DFT results

When monoclinic TiMo₈ (C2/m) is calculated with GGA-PBEsol, the volume is 15 Å³/atom.
When cubic TiPdNiGa (F-43m) is calculated with SevenNet-0 (machine-learned potential), the volume is 14 Å³/atom.
When monoclinic PbSnCdSe₃ (C2) is calculated with GGA-PBEsol, the volume is 26 Å³/atom.
We ran HSE06 hybrid DFT on monoclinic Cd₂Zn₄S₂TeSe₃ (Cm) and found that its volume is 25 Å³/atom.
When monoclinic Ag₂AlBS₄ (C2) is calculated with GGA-PBEsol, the volume is 18 Å³/atom.
We ran SevenNet-0 (machine-learned potential) on YHOSe (P21/m) and found that its volume is 17 Å³/atom.
When BaNiSi2 (P21/m) is calculated with PET-OMat-S (machine-learned potential) (remark: doubtful: this method may have relaxed the cell to another structure than the given one), the volume is 20 Å³/atom.
We ran HSE06 hybrid DFT on orthorhombic FeSN (Pmn2₁) and found that its volume is 10 Å³/atom.